HSE06 gives a neutral O vacancy (next to 2 Sc and 1 Ta) in ScAlTa2O8 (P2/m) (24-atom cell) (remark: doubtful: the moment doesn't fit the electron count, so bands are partly filled on this k-mesh) a calculated widest DOS gap near the Fermi level EF of 2.549 eV, a calculated highest occupied to lowest unoccupied eigenvalue gap of 0.000 eV, a net μ_spin per cell of 0.755 Bohr magnetons and a maximum atom-resolved spin moment of 0.058 Bohr magnetons. PBEsol predicts that the (110) surface of La4Ir2Rh (C2/m) (12.2 Å film) has a surface formation energy of 1.07 J/m². HISS gives neutral In_Al in AlInB2P4 (Pmm2) (32 atoms per supercell) a calculated widest DOS gap near the Fermi level EF of 1.458 eV and a calculated highest occupied to lowest unoccupied eigenvalue gap of 1.458 eV. GFN1-xTB (tight binding) gives a neutral Si vacancy (site 8 of 11) in Ge4Si11C (Pm) (32-atom cell) a D(E) averaged from about 0.4 eV below to about 0.4 eV above EF of 0.302 states/eV per atom. HSEsol gives a thin film exposing the (001) face of NiWSi (ca. 10 Å thick, in the ordered crystal's own setting, outermost W sites occupied by Ti) a calculated bandgap energy of 0.00 eV. PBEsol gives PtTa (110) (P4/mmm) (d_slab = 17.8 Å) a surface formation energy of 2.88 J/m². HSE06 gives Al3CuNi2Y3 (10-10) (P-62m) (d_slab = 6.0 Å) a D(E) averaged from about 0.2 eV below to about 0.2 eV above EF of 0.484 states/eV per atom. HSE06 predicts that Li_Zn (next to 3 Pd) in Zn2CuPdBa4 (P-6m2) (1 of 8 replaced) has a D(E) averaged from about 0.4 eV below to about 0.4 eV above EF of 0.722 states/eV per atom. AM05 predicts that Hf_Sr in Al4SrO7 (C2/c) (1 of 4 replaced) (remark: doubtful: it includes the strain energy of another functional's geometry) has a substitution energy of 5.05 eV. HSEsol gives Be2MgSe3 (010) (Cc) (d_slab = 11.5 Å) a calculated bandgap energy of 3.63 eV. MACE-MPA-0 (machine-learned potential) gives La2CrAl3 (P63/mmc) (remark: without LO-TO splitting) an ω_max(Γ) of 255 cm^-1. HSE06+D3(BJ) predicts that HfTaTe (P4/nmm) has a volume per atom of 21.1 Å³ per atom. HSE06 gives Ba_Sr (site 2 of 2) in Al3ZnSr2 (Cm) (1 of 8 replaced) a substitution energy of 0.12 eV. rev-vdW-DF2 gives K substituting for Sr in SrBi2O4 (C2/m) (1 in 4) a net μ_spin per cell of 0.999 Bohr magnetons and a maximum atom-resolved spin moment of 0.230 Bohr magnetons. r2SCAN gives Li2O (001) (P4_2/mnm) (d_slab = 9.2 Å) a valence band maximum below the vacuum level of 5.02 eV. SCAN gives neutral Ga_Ba in GaBa (P6_3/mmc) (24-atom simulation cell, Ba-rich chemical potentials) (remark: doubtful: it includes the strain energy of another functional's geometry) a formation enthalpy of 0.82 eV. PBEsol gives In2CoZr6 (P-62m) a ΔEf of -0.30 eV atom⁻¹. r2SCAN gives GaY3Se2 (010) (Immm) (d_slab = 5.7 Å) a D(E) averaged from about 0.2 eV below to about 0.2 eV above EF of 0.314 states/eV per atom. HSE06 gives NbCuO3 (010) (P-1) (d_slab = 4.5 Å) an electron affinity (EA) of 4.03 eV. r2SCAN predicts that InIr4Se8 (F-43m) has a volume per atom of 23.1 Å³ per atom. PET-OMat-S (machine-learned potential) gives PtNiAl3 (P3m1) a bulk modulus of 140 GPa. LDA gives S substituting for Ge in B20 RuGe (P213) (1 in 16) a calculated highest occupied to lowest unoccupied eigenvalue gap of 0.000 eV. r2SCAN gives Cu_Zn in InZnGeAs3 (Cm) (1 of 6 replaced) a lattice parameter a of 13.59 Å, a length of lattice vector b of 4.061 Å, a c-axis length of 5.842 Å, an avg. dopant–NN distance (4 neighbors) of 2.367 Å and an atomic volume change ΔΩ/Ω0 of -0.731 %. r2SCAN predicts that Sb substituting for Si in CaAl2SiO6 (Cc) (1 in 4) has a lattice parameter a of 9.842 Å, a length of lattice vector b of 8.656 Å, a c-axis length of 5.293 Å, an avg. dopant–NN distance (4 neighbors) of 1.965 Å and an atomic volume change ΔΩ/Ω0 of 3.337 %. r2SCAN gives Ga2AlLi3O6 (Cm) a density ρ of 3.737 g cm⁻³, a mean nearest-neighbour (NN) spacing of 1.792 Å, a lattice parameter a of 5.318 Å, a length of lattice vector b of 9.211 Å, a c-axis length of 5.436 Å and a conventional unit-cell parameter β of 109.1 deg. rMS-RPBEl predicts that the (11-20) surface of TiTa2Ru4Al (R-3m) (10.9 Å film) has a D(E) averaged from about 0.2 eV below to about 0.2 eV above EF of 0.499 states/eV per atom. HSE06 predicts that CaLaAl2Si2 (C2/m) has a D(E) averaged from about 0.4 eV below to about 0.4 eV above EF of 0.351 states/eV per atom. PET-OMAD-S (machine-learned potential) predicts that the (0001) surface of BiAs3 (R-3m) (11.0 Å film) has a surface formation energy of 0.21 J/m². PET-OMat-S (machine-learned potential) predicts that AlHg2AgS4 (I-42m) has a bulk modulus of 55 GPa. mBEEF predicts that O_N in antiperovskite GaCr3N (Pm-3m) (1 of 8 replaced) has a D(E) averaged from about 0.4 eV below to about 0.4 eV above EF of 0.844 states/eV per atom. HSE06 gives Pb4NaB3N6 (Im-3m) a ΔEf of 0.00 eV atom⁻¹. PBEsol predicts that Ni2Pd2Fe6CoMn (Pm) (remark: doubtful) has a volume per atom of 11.6 Å³ per atom.